First-principles data

Task: estimate the r²SCAN result for Fe$_{3}$N$_{2}$NaO$_{2}$ in No. 166.
Answer: V/N 10.0 A^3/atom